Calculated properties

| Compound | Space group | Case | Functional | Remark | Result |
|---|---|---|---|---|---|
| amorphous InGaO_x (In/Ga = 3/1) | - | O atom (neighbours In at 2.14 Å (which has 4 O), In at 2.15 Å (5 O), In at 2.29 Å (5 O), In at 2.37 Å (6 O)), defect-free, quenched sample 6, 1 eV broadening, energy scale calibrated to ZnO's measured peak | r²SCAN with a full core hole | not checked against measurements; a learned potential made the glass | peak cross-section of the O K-edge absorption (1st of 3 peaks) 1.54 Mb; peak cross-section of the O K-edge absorption (2nd of 3 peaks) 0.66 Mb; peak cross-section of the O K-edge absorption (3rd of 3 peaks) 0.51 Mb |
| single Zr atom on free-standing ML 1H-WS2 with an in-plane S divacancy, both vacancies in the top face at adjacent sites | - | - | rev-vdW-DF2 on r²SCAN+rVV10 geometries | the same calculation in r2SCAN+rVV10 missed its lab check | binding energy (at its deepest site, against the free atom, positive if bound) 6.68 eV; energy relative to the free atom (at the transition state for passing through) -1.94 eV; energy relative to an adatom on the pristine sheet (at its deepest site) -4.18 eV; energy relative to an adatom on the pristine sheet (at the transition state for passing through) 0.56 eV |
| substitutional Ag on the Zr site in amorphous Ru50Zr50 | - | mean over sites | RPBE on r²SCAN geometries | not checked against measurements; a learned potential made the glass; only 1 site gave a value | substitution energy (against bulk Ag and bulk Zr) 1.72 eV |
| amorphous oxide with a metal composition of In:Ga:Zn = 2:1:3 | - | O atom (bonded to 2 In, 1 Ga and 1 Zn; 3.06 Å from the defect) at an O vacancy (charge 0; the missing O was bonded to 2 In and 1 Zn; nearest metals In at 2.0 Å, Zn at 2.3 Å, In at 2.6 Å, Zn at 2.6 Å and In at 3.0 Å) | LAK on r²SCAN geometries | such values missed their lab check; a learned potential made the glass; it may ionize in a larger cell | quadrupole coupling C_Q of ¹⁷O 2.13 MHz |
| isolated slab of 6 cation layers cut parallel to the (100) plane of β-Ga2O3 (space group C2/m) | - | indexed on a 12.2 × 3.0 × 5.8 Å cell, 2×1 cell, bare, doped with 2 Zn for Ga and 1 O vacancy per 35 Å² cell, dopants in the outermost cation layer | one-shot HSE06 on r²SCAN+rVV10 orbitals and geometries | the same calculation in r2SCAN+rVV10 missed its lab check | segregation energy from the film's middle (negative if favorable) -0.431 eV per Zn |
| polar o-Hf0.75Zr0.25O2 with 6.25% of the cations replaced by Si | - | stress-free, one quasi-random Hf23Zr7Si2O64 cell, single domain, axis 1 the long one and 3 along the polarization as counted from fluorite | DFT-PBEsol | not checked against measurements | elastic constant C11 292 GPa; elastic constant C22 370 GPa; elastic constant C33 364 GPa; elastic constant C23 132 GPa; elastic constant C13 85 GPa; elastic constant C12 122 GPa |
| adsorbed Pb monomer on clean α-Al2O3(0001) | - | - | r²SCAN+rVV10 | - | distance to the nearest O atom (at its lowest site) 2.36 Å; height above the clean surface's outermost atom (at its lowest site) 1.88 Å; Bader charge (at its lowest site) 0.49 e; magnitude of its Hirshfeld spin moment (at its lowest site) 0.04 μB |
| amorphous In-Ga oxide (In:Ga = 1:2) | - | O atom (bonded to 2 In and 1 Ga; to 3 In and 1 Ga without the defect; 2.20 Å from the defect) at an O vacancy (charge +2; the missing O was bonded to 1 In and 2 Ga; nearest metals Ga at 2.4 Å, In at 2.5 Å, Ga at 2.5 Å, In at 3.1 Å and Ga at 3.6 Å) | DFT-r2SCAN | not checked against measurements; a learned potential made the glass; includes a lasting rearrangement of the glass; without the cell's charged background, about 0.2 eV higher per unit of positive charge; with the core hole its sign may differ | initial-state O 1s binding-energy shift (relative to its element's mean in the defect-free film) 0.13 eV; initial-state O 1s binding-energy shift (relative to the same atom without the defect) 0.10 eV |
| hydroxylated anatase TiO2(001), with 4.7 terminal OH per nm² | - | surface O atom (bonded to 2 Ti, and to Mo of the adsorbate; 1.1 Å below the adsorbate-free surface's top heavy atom) beside the adsorbed product of the step O-H* + MoO2Cl2 → O-MoO2Cl* + HCl, coverage 0.78 per nm² | r²SCAN ΔSCF on r²SCAN+rVV10 geometries | its lab check passed, but had no case like this; the real surface's full reconstruction is left out; the product may have lower forms | core-level O 1s binding energy (from the vacuum level of the adsorbate-free surface, calibrated to one measured line) 536.09 eV; core-level O 1s binding-energy shift (relative to the substrate's own line) 0.44 eV; initial-state part of the O 1s shift (relative to the substrate's own line) 0.25 eV; final-state (screening) part of the O 1s shift (relative to the substrate's own line) 0.19 eV |
| gaseous PtF4 | - | name: platinum tetrafluoride | binary-encounter-Bethe (BEB) theory on G0W0 levels//ωB97X-D3(BJ) | not checked against measurements | electron-impact ionization rate coefficient (Maxwellian electrons, kT = 2 eV) 3.8e-17 m³/s; electron-impact ionization rate coefficient (Maxwellian electrons, kT = 3 eV) 5.6e-16 m³/s; electron-impact ionization rate coefficient (Maxwellian electrons, kT = 5 eV) 5.9e-15 m³/s; electron-impact ionization rate coefficient (Maxwellian electrons, kT = 10 eV) 4.4e-14 m³/s |
| SiH3CH3* → SiH2CH3* + H* on I-precovered, Si-terminated tetragonal MoSi2(112) (5.6 I/nm²) | - | 1.24 nm² cell | RPBE//rev-vdW-DF2 | the barrier may be far too high, as the path may not begin at the reactant's lowest pose; the surface itself rearranges; the layer rearranges into a higher form than its reference, and a lower one may exist; the search may have missed a lower arrangement of the layer | energy of the transition state relative to the gas-phase reactant 2.10 eV |
| GaP | - | Ga-on-P antisite defect, charge -1, spin 1/2, about Cs symmetry, nucleus: Ga with 4 Ga at 2.35 to 2.52 Å, part of the defect and with the most spin | DFT-HSE06 | the isotropic part lacks core polarization | principal ⁶⁹Ga hyperfine value (smallest in size) 106 MHz; principal ⁶⁹Ga hyperfine value (middle in size) -152 MHz; principal ⁶⁹Ga hyperfine value (largest in size) -152 MHz |
| wurtzite AlN | P63mc | Sc on Al's site next to interstitial N, charge 0, spin 1/2, about Cs symmetry, nucleus: Al with 4 N at 1.87 to 1.90 Å, 4.49 Å from the atom with the most spin, mean of 2 alike | DFT-HSE06 | the isotropic part lacks core polarization | isotropic ²⁷Al hyperfine coupling a 12.0 MHz; axial ²⁷Al hyperfine coupling b (A∥ = a + 2b) 1.26 MHz |
| gas-phase reaction MoOF4 + Si(OSiH3)3 → MoF4 + Si(O)(OSiH3)3 | - | second reactant: a molecular model of an E′ centre, which is a threefold Si with an unpaired electron; surface modeled: silica | ωB97M-V on a saddle from the learned potential OrbMol-v2 | not checked against measurements; DFT didn't confirm this saddle | transition-state electronic energy relative to the separated reactants (doublet path, step 2 of 2) 66.6 kJ/mol |
| monoclinic HfO2 | - | N incorporated on the O sublattice paired with Zr incorporated on the Hf sublattice, charge +2, spin 1/2, on the O site with 3 Hf at a mean 2.08 Å, about C1 symmetry, nucleus: Zr with 6 O at 2.04 to 2.28 Å and 1 N at 2.15 Å, part of the defect, 2.15 Å from the atom with the most spin | DFT-HSE06 | the isotropic part is numerically unsure by about 3 MHz; the isotropic part lacks core polarization | principal ⁹¹Zr hyperfine value (smallest in size) 2.08 MHz; principal ⁹¹Zr hyperfine value (middle in size) 4.71 MHz; principal ⁹¹Zr hyperfine value (largest in size) 5.60 MHz |
| gaseous InOCl | - | name: chlorooxoindium | binary-encounter-Bethe (BEB) theory on Hartree-Fock orbitals with an ωB97M-V threshold | this method missed its lab check | peak total electron-impact ionization cross section 8.86 Å² |
| normal-density SiO2 continuous random network generated by bond switching | - | one Cl2 molecule, at one cell's bottleneck, in a ring of 7 Si and 7 O atoms, centred 1.94 Å from the nearest atom of the undisturbed glass, closest contact Cl to O 2.66 Å | r²SCAN+rVV10 | the glass is a bond-switching model | length of the hop over the barrier 6.4 Å; largest net move of an atom of the glass in the hop over the barrier 0.2 Å; barrier of that single hop from its shallower side (at coarser settings) 1.72 eV; barrier of that single hop from its deeper side (at coarser settings) 2.03 eV |
| gaseous YCl2(NEt2) | - | name: dichloro(diethylamido)yttrium | binary-encounter-Bethe (BEB) theory on G0W0 levels//ωB97X-D3(BJ) | not checked against measurements | peak total electron-impact ionization cross section 25.5 Å²; electron energy at the peak of the ionization cross section 70 eV |
| HF/hexagonal La2O3(0001) at 7.5 HF nm⁻², from the clean surface | - | 1.20 nm² cell | r²SCAN+rVV10 | a rebuilt layer, which a real surface needn't reach | mean Bader charge before the modification (surface La bonded to 1 F of the added atoms) 2.09 e; mean Bader charge after the modification (surface La bonded to 1 F of the added atoms) 2.18 e; mean length of the intact back bonds to O before the modification (surface La bonded to 1 F of the added atoms) 2.519 Å; mean length of the intact back bonds to O after the modification (surface La bonded to 1 F of the added atoms) 2.498 Å |
| reaction Hf(HBr)N* → HfN* + HBr* on Hf/N-terminated HfN(100) | - | - | rev-vdW-DF2 | this method missed its lab check; freeing the products takes more than this barrier; a reactant or product has no intact minimum; further bonds break past the saddle | activation barrier from the adsorbed reactant 0.21 eV |
| a bilayer of WSSe (S-W-Se from the bottom) on WSSe (Se-W-S from the bottom) midway between AbA BcB and AbA CaC stacking | - | at -4% biaxial strain, sites lettered from the bottom, anions in capitals | optB86b-vdW | not checked against measurements; sensitive to the choice of valence shells | energy relative to AbA BcB stacking 13.58 meV per unit cell; interlayer spacing between the facing atomic planes 3.194 Å |
| solid Rh(C8H13O3)3 (C8H13O3 has SMILES CC([O-])=CC(=O)OC(C)(C)C) | - | molecular crystal, space group P21/c, 4 formula units per primitive cell, hypothetical packing copied from the Fe analogue | r²SCAN-D4//rev-vdW-DF2 | the same calculation in rev-vdW-DF2 missed its lab check on differences between like compounds | static sublimation energy (no vibrations) 142.8 kJ/mol; sublimation enthalpy at 298 K (estimated as the static energy minus 2RT) 137.9 kJ/mol; D4 dispersion part of the static sublimation energy 106.5 kJ/mol |
| gaseous LaCp2H | - | name: bis(cyclopentadienyl)hydridolanthanum | binary-encounter-Bethe (BEB) theory on G0W0 levels//ωB97X-D3(BJ) | not checked against measurements | peak total electron-impact ionization cross section 31.3 Å²; electron energy at the peak of the ionization cross section 68 eV |
| NbN | P-6m2 | Zr migration by the vacancy mechanism, on Nb's site, paired with a vacancy of Nb, rich limits set by the pure elements or spontaneous vacancies, ignoring other compounds | optB86b-vdW on r²SCAN geometries | the same calculation in r2SCAN missed its lab check; diffusion in real samples may be far faster | activation energy of diffusion with equilibrium vacancies (Nb-rich) 6.45 eV; activation energy of diffusion with equilibrium vacancies (N-rich) 3.78 eV |